{"compound": "RbCd4P2As", "space_group": "P4/mmm", "method": "LDA", "E_form [eV per atom]": -0.15}
{"compound": "Ag₂CuAl₃", "space_group": "P-3m1", "method": "PET-OMat-S (machine-learned potential)", "minimum optical phonon frequency ω_min at the Γ point (imaginary modes negative) [cm⁻¹]": 48.43}
{"compound": "WRu₂Ge", "space_group": "P4/mmm", "method": "PBEsol", "direction-averaged resistivity scaling figure of merit (ρ0λ) [10⁻¹⁶ Ω m²]": 7.538, "in-plane ρ0 × λ (⊥ c) [10⁻¹⁶ Ω m²]": 6.709, "ρλ product along [001] [10⁻¹⁶ Ω m²]": 10.01, "Poisson's ratio (Hill)": 0.316, "longitudinal wave speed cL in a polycrystal [km/s]": 5.727, "polycrystalline shear wave velocity [km/s]": 2.972}
{"compound": "C15 LaNi₂", "space_group": "Fd-3m", "method": "TM", "density of electronic states g(E) within roughly 0.2 eV on either side of the Fermi level [states/eV per atom]": 0.586}
{"compound": "Mn₄Al₃Si", "space_group": "P4/mmm", "system": "+0.75% (001) biaxial strain", "method": "PBEsol", "lattice parameter along the a axis [Å]": 2.859, "c [Å]": 11.74, "volumetric mass density [g/cm^3]": 5.687, "average nearest-neighbor distance [Å]": 2.479, "d_min(Si–first shell) [Å]": 2.388, "longest Si–neighbour distance in the first coordination sphere [Å]": 2.388}
{"compound": "2H-VTe2", "space_group": "P63/mmc", "method": "r²SCAN+rVV10", "remark": "without LO-TO splitting", "highest Γ-point phonon frequency [cm⁻¹]": 300}
{"compound": "Pb₂TiF₈", "space_group": "C2/m", "method": "LDA", "theoretical minimum direct band gap [eV]": 2.837}
{"compound": "Cd₅ZnS₅Te", "space_group": "Cm", "method": "HSE06", "cell volume per atom [Å^3/atom]": 23.7}
{"compound": "W₃S₂Se₄", "space_group": "P3m1", "method": "r²SCAN+rVV10", "volumetric mass density [g/cm^3]": 8.670, "average nearest-neighbor distance [Å]": 2.487, "lattice parameter along the a axis [Å]": 3.278, "c [Å]": 19.18, "avg. NN distance at the W site (6 neighbors) [Å]": 2.503}
{"compound": "MnZnSn₂O₆", "space_group": "R3", "method": "LDA", "theoretical electronic band gap [eV]": 0.00}
{"compound": "disilver telluride", "space_group": "P2₁2₁2₁", "method": "PET-OMAD-S (machine-learned potential)", "remark": "without LO-TO splitting", "highest Γ-point phonon frequency [cm⁻¹]": 168}
{"compound": "Ta₂W₄Nb", "space_group": "R-3m", "method": "optB86b-vdW", "remark": "doubtful: it includes the strain energy of another functional's geometry", "E_form [eV per atom]": -0.07}